Simulation summary

r2SCAN+rVV10 run on otherwise bare Si(001)-2×1 with a single-atomic-layer Ge termination, reaction SiHCl* → SiCl* + H* (decomposition of an adsorbed fragment; the group's H moves to a surface Ge atom that is bonded to its site) bridging neighbouring atoms of two dimers in one row (Ge and Ge), lateral cell area of 2.36 nm² (remark: this method missed its lab check on barriers; a state with two lone dangling bonds may have a lower, spin-polarized form) finished: activation barrier from the start of the path = 0.99 eV, reverse barrier = 0.84 eV
RPBE//r2SCAN+rVV10 run on fluorinated α-Al2O3 (0001) surface with an F coverage of 15.3 nm⁻², ligand transfer F* + SiHCl(CH3)2 → H* + SiFCl(CH3)2, which hands H to a top Al atom (originally bonded to 3 O and 3 F), A = 1.37 nm² per surface cell (remark: r2SCAN+rVV10 missed its lab check on barriers) finished: intrinsic barrier from the adsorbed state = 3.53 eV, ΔETS (relative to the separated reactants) = 3.70 eV, backward barrier from the adsorbed product state = 3.09 eV, overall activation energy with desorption included, taken as the largest climb from any state to a later one = 3.70 eV
HSE06-D3(BJ)//r2SCAN+rVV10 run on amorphous HfO2 with 6.7 F per nm², ligand transfer F* + Zn(CH3)2 → CH3* + ZnF(CH3), which hands CH3 to a top Hf atom (originally bonded to 5 F and 1 O), 1.19 nm² cell (remark: r2SCAN+rVV10 missed its lab check on barriers; a higher saddle may lie on the way; a lower path may exist; one patch of a glass that a learned potential made; the barrier may be largely the molecule's release from another site; the surface is metastable, as it has a lower form) finished: intrinsic barrier from the adsorbed state = 1.40 eV, ΔETS (relative to the separated reactants) = 0.36 eV, backward barrier from the adsorbed product state = 0.33 eV, overall activation energy with desorption included, taken as the largest climb from any state to a later one = 2.17 eV
r2SCAN+rVV10 run on a-Ta2O5 (4.7 OH/nm²), reaction C4H10O3P* + H2 → BuPO3H2 + H* at a full inhibitor layer of butylphosphonic acid (bound by BuPO3H2 + OH* → PC4H10O3* + H2O; 4.7 per nm²), slab cell with a surface area of 1.27 nm² (remark: this method missed its lab check on layers' densities and losses; one patch of a glass that a learned potential made; the reference surface relaxed to a lower form; the slab has a lower form) finished: transition-state energy relative to the adsorbed state = 0.90 eV, saddle-point energy relative to the isolated reactants = 0.75 eV, energy of the adsorbed products relative to the separated reactants = 0.67 eV, overall energy change of reaction from isolated reactants to isolated products = 2.73 eV, product desorption energy = 2.06 eV
HSE06-D3(BJ)//r2SCAN+rVV10 run on otherwise clean GaAs(001)-c(4×4)β, reaction C2H5* → H* + C2H4(g) (β-hydride elimination; the group's β H atom goes to a surface As atom that is bonded to its site) at the two atoms of one dimer (As-C2H5 and bare As), mid-block dimer, 1.28 nm² periodic cell (remark: not checked against measurements; a higher saddle may lie on the way; a lower path may exist; the saddle covers only part of the step) finished: activation energy = 2.03 eV
rev-vdW-DF2//r2SCAN+rVV10 run on bare surface of amorphous InGaZnO4, reaction NH3 → NH2* + H* (dissociative adsorption), lateral cell size 1.16 nm² (remark: r2SCAN+rVV10 missed its lab check on barriers; one patch of a glass that a learned potential made) finished: barrier height ΔE‡ referenced to the adsorbed reactant state = 0.86 eV, ΔETS (vs. separated reactants) = -0.65 eV, reverse barrier = 0.57 eV
RPBE//r2SCAN+rVV10 run on (101) surface of α-cristobalite SiO2 with 4.9 F/nm², ligand transfer F* + In(CH3)3 → CH3* + InF(CH3)2, which hands CH3 to a top Si atom (originally bonded to 3 O and 1 F), A = 1.63 nm² per surface cell (remark: r2SCAN+rVV10 missed its lab check on barriers) finished: intrinsic barrier from the adsorbed state = 1.21 eV, ΔETS (relative to the separated reactants) = 1.48 eV, backward barrier from the adsorbed product state = 1.39 eV, overall activation energy with desorption included, taken as the largest climb from any state to a later one = 1.48 eV
ωB97M-V//r2SCAN+rVV10 run on Si(111) with one H bonded to every outermost Si atom, etch step (*Si)GeH3 → *SiH + GeH2(g) (GeH2 leaving), A = 1.15 nm² per surface cell (remark: r2SCAN+rVV10 missed its lab check on barriers; a lower path may exist; the products lie above the transition state; the saddle covers only part of the step) finished: activation energy = 1.57 eV, overall activation energy with desorption included, taken as the largest climb from any state to a later one = 2.04 eV
HSE06-D3(BJ)//r2SCAN+rVV10 run on Si(001)-(2×1):H surface, apart from the reacting sites, reaction Si2H6(g) → SiH3* + SiH3* (dissociative adsorption; SiH3 goes to the As atom and SiH3 to the Si atom) at the two atoms of one dimer (bare Si and bare As), lateral cell area of 2.36 nm² (remark: r2SCAN+rVV10 missed its lab check on barriers) finished: forward reaction barrier from the adsorbed state = 0.52 eV, energy of the transition state above the separated reactants = -0.02 eV, effective energy barrier (largest climb from any state to any later state on the path) = 0.52 eV
RPBE//r2SCAN+rVV10 run on clean Mo(110), reaction C4H10N* → C4H8 + NH2* at a full inhibitor layer of butylamine (bound by BuNH2 → C4H10N* + ½ H2; 5.9 per nm²), slab cell with a surface area of 1.54 nm² (remark: r2SCAN+rVV10 missed its lab check on layers' densities and losses; a lower path may exist) finished: activation barrier = 1.62 eV
rev-vdW-DF2//r2SCAN+rVV10 run on NH2/NH-terminated β-Si3N4(0001) (6.0 NH2 nm⁻², 6.0 NH nm⁻²), reaction N-H* + SiH2(NHtBu)2 → N-SiH2(NHtBu)* + tBuNH2 (first ligand exchange), lateral cell area of 1.50 nm² (remark: r2SCAN+rVV10 missed its lab check on barriers) finished: forward reaction barrier from the adsorbed state = 1.40 eV, energy of the transition state above the separated reactants = 0.81 eV, backward barrier from the adsorbed products = 1.68 eV, overall reaction barrier, maximum energy rise from any state to a subsequent state, including product desorption = 1.40 eV
rev-vdW-DF2//r2SCAN+rVV10 run on Cl-passivated Si(001)-(2×1), reaction Sn (second layer) + Si (top layer) → Sn (top layer) + Si (second layer) (direct exchange between the top two layers; the two bonded atoms swap places directly, with no adatom or vacancy to help), lateral cell area of 2.36 nm² (remark: not checked against measurements) finished: activation energy = 2.64 eV, reverse barrier = 2.65 eV
r2SCAN+rVV10 run on clean Ru(0001), reaction BuPO3H2 → C4H10O3P* + H* (by C-H scission; BuPO3H2 = butylphosphonic acid), slab cell with a surface area of 1.01 nm² (remark: this method missed its lab check on barriers; crowded by its periodic images) finished: transition-state energy relative to the adsorbed state = 0.60 eV, saddle-point energy relative to the isolated reactants = -1.18 eV
rev-vdW-DF2//r2SCAN+rVV10 run on a-TiO2 (4.1 OH/nm²), reaction C6H11O* + H2 → C6H12O + H* at a full inhibitor layer of 3-hexyne (bound by hexyne + H* → C6H11*; 2.7 per nm²), slab cell with a surface area of 1.46 nm² (remark: r2SCAN+rVV10 missed its lab check on layers' densities and losses; one patch of a glass that a learned potential made) finished: transition-state energy relative to the adsorbed state = 1.58 eV, saddle-point energy relative to the isolated reactants = 1.51 eV, energy of the adsorbed products relative to the separated reactants = 1.26 eV, overall energy change of reaction from isolated reactants to isolated products = 2.06 eV, product desorption energy = 0.79 eV
r2SCAN+rVV10 run on otherwise uncovered (11-20) surface of GaN, reaction H2(g) + CH3* → H* + CH4(g) (exchange with a surface group; the molecule's H atom bonds to the surface group's C atom, and the rest of the molecule stays on the surface) at a surface Ga atom, neighbouring N capped by H, 1.14 nm² simulation cell (remark: not checked against measurements; a state may be no true minimum) finished: forward reaction barrier from the adsorbed state = 1.18 eV, overall reaction barrier, maximum energy rise from any state to a subsequent state, including product desorption = 1.18 eV
r2SCAN+rVV10 run on pristine (100) surface of TiN, reaction [C4H9S]* + W(CO)6 → [C4H9S]W(CO)5* + CO at a full inhibitor layer of butanethiol (bound by BuSH → C4H9S* + ½ H2; 5.6 per nm²), slab cell with a surface area of 1.78 nm² (remark: not checked against measurements; from a constrained structure, not a true saddle; its electronic state is in doubt; the reference layer relaxed to a lower form) finished: transition-state energy relative to the adsorbed state = 5.05 eV
rev-vdW-DF2//r2SCAN+rVV10 run on hydrogen-covered 4H-SiC(11-20), reaction SiHCl(g) + H* → SiH2Cl* (insertion in a surface bond) at a surface Si atom, lateral cell area of 1.07 nm² (remark: not checked against measurements) finished: forward reaction barrier from the adsorbed state = 0.38 eV, energy of the transition state above the separated reactants = -0.36 eV, reverse barrier = 1.55 eV
r2SCAN+rVV10 run on clean Ir(111), reaction NMe2* → NMe* + CH3* (ligand's decomposition on a metal; following HNMe2 → NMe2* + H), lateral cell area of 1.02 nm² finished: activation energy = 1.66 eV, reverse barrier = 1.99 eV
optB88-vdW//r2SCAN+rVV10 run on bare W(110), reaction FC6H4NH2 → C6H5FN* + H* (by N-H scission), 1.13 nm² cell (remark: r2SCAN+rVV10 missed its lab check on barriers) finished: transition-state energy relative to the adsorbed state = 0.92 eV, saddle-point energy relative to the isolated reactants = -1.86 eV
r2SCAN+rVV10 run on H-covered 2×2 In0.5Ga0.5P(001) surface, reaction Mg(C5H5)2(g) + H* → MgC5H5* + C5H6(g) (exchange with a surface group; the molecule's C atom bonds to the surface group's H atom, and the rest of the molecule stays on the surface) at a surface P atom, each dimer carrying one hydrogen atom, supercell area 1.28 nm² (remark: not checked against measurements; one random arrangement of the alloy) finished: forward reaction barrier from the adsorbed state = 0.72 eV, energy of the transition state above the separated reactants = -0.17 eV, backward barrier from the adsorbed products = 0.10 eV, overall reaction barrier, maximum energy rise from any state to a subsequent state, including product desorption = 1.02 eV
rev-vdW-DF2//r2SCAN+rVV10 run on β-ZrF4(100), ligand transfer F* + Si(CH3)4 → CH3* + SiF(CH3)3, which hands CH3 to a top Zr atom (originally bonded to 6 F), 1.54 nm² cell (remark: r2SCAN+rVV10 missed its lab check on barriers; a lower path may exist) finished: intrinsic barrier from the adsorbed state = 1.49 eV, ΔETS (relative to the separated reactants) = 1.13 eV, backward barrier from the adsorbed product state = 1.11 eV, overall activation energy with desorption included, taken as the largest climb from any state to a later one = 1.49 eV
rev-vdW-DF2//r2SCAN+rVV10 run on AlN(0001), with NH2 on three in four of the top Al atoms and NH3 on the rest, reaction N-H* + MoOF4 → N-MoF4(OH)*, 1.00 nm² cell (remark: r2SCAN+rVV10 missed its lab check on barriers; a lower path may exist; includes a surface proton's move; other bonds change too; the polar slab has an unscreened field) finished: transition-state energy relative to the adsorbed state = 0.74 eV
rev-vdW-DF2//r2SCAN+rVV10 run on hydrogen-terminated germanium (110) with one Ge-H bond per top-layer atom, etch step (*Ge)(*GeH)2GeF + HCl(g) → (*Ge)(*GeH)GeClF + *GeH2 (HCl breaking the Ge-Ge chain bond), 1.36 nm² slab model (remark: r2SCAN+rVV10 missed its lab check on barriers) finished: ΔE‡ relative to the adsorbed reactants = 1.79 eV, ΔETS vs. isolated reactants = 1.47 eV, reverse barrier = 1.11 eV
rev-vdW-DF2 on r2SCAN+rVV10 geometries run on amorphous Hf2Si2O5N2, reaction Hf-N + NH3 → Hf-NH2 + H-N of one molecule with one Hf-N bond, at one 2.01 Å bond picked for a low transition state and for a low product, with the attacked Hf bonded to 4 O and 2 N, and the leaving N to 2 Si and 1 Hf at angles of 121° and 138° to the bond (remark: barely checked against measurements; a learned potential made the glass; other bonds change too; probably about 0.2 eV too low, to judge by coupled cluster on molecules; the search is unsure in glasses with a metal; includes the molecule's move from another atom, where it may react more easily; the attacked bond doesn't fully break; a higher saddle may lie on the way) finished: barrier height from the molecule's lowest-energy configuration adjacent to the bond = 1.15 eV
RPBE//r2SCAN+rVV10 run on Pt(111) with 5.6 Cl/nm² on the terrace, etch step *PtCl + *Cl → PtCl2(g) (the Pt is an adatom, and takes Cl from the terrace), A = 1.07 nm² per surface cell (remark: not checked against measurements; its electronic state is in doubt; the saddle may be that of another motion) finished: activation energy = 0.10 eV, backward barrier from the adsorbed product state = 0.20 eV